Calculated properties

According to r2SCAN, a self-supporting film (orientation (110), thickness 1.2 nm) of TiN (Fm-3m, no. 225) (d = 8 ML, current parallel to [001], T = 300 K) (remark: not checked against measurements) has a ballistic conductance per unit width for a Fermi level shift of -0.2 eV of 13.7 G₀/nm, a ballistic conductance per unit width for a Fermi level shift of -0.1 eV of 14.8 G₀/nm, a ballistic conductance per unit width for a Fermi level shift of +0.1 eV of 16.0 G₀/nm and a ballistic conductance per unit width for a Fermi level shift of +0.2 eV of 16.7 G₀/nm.
According to RPBE, Cu(100) surface alloy with 25 at.% Mo in the outermost layer (remark: the added element's arrangement is assumed) has a work function Φ of 4.25 eV.
At the transition-state theory on r2SCAN+rVV10 level, the reaction RuCpEt(CO)2 → C9H9O2Ru* + H* (by C-H scission; RuCpEt(CO)2 = dicarbonyl(cyclopentadienyl)(ethyl)ruthenium) at a full inhibitor layer of acetylacetone (enol) (bound by Hacac → C5H7O2* + ½ H2; 2.5 per nm²), less one molecule per cell, on Ru(0001) (clean surface) (1.57 nm² periodic slab, gas held at 10 Pa) (remark: not checked against measurements; with estimated vibrations) shows a log10 A (s⁻¹), reaction from the adsorbed state, 250 °C of 11.0, a log10(k/s⁻¹) from the adsorbed state at 250 °C of 12.4, a log10 k<sub>r</sub> (reverse reaction, k<sub>r</sub> in s⁻¹) at 250 °C of 7.5 and a log10 of the reaction probability at 250 °C of 0.0.
According to rev-vdW-DF2//r2SCAN+rVV10, the reaction [C4H9S]* + Hf(NMe2)4 → NMe2* + [C4H9S]Hf(NMe2)3 (Hf(NMe2)4 = tetrakis(dimethylamido)hafnium) at a full inhibitor layer of butanethiol (bound by BuSH + OH* → C4H9S* + H2O; 3.1 per nm²) on amorphous Ta<sub>2</sub>O<sub>5</sub> surface with an OH density of 4.7 nm⁻² (1.27 nm² supercell) (remark: not checked against measurements; one patch of a glass that a learned potential made; the slab has a lower form) has a reaction energy including product desorption, relative to the separated reactants of -0.07 eV.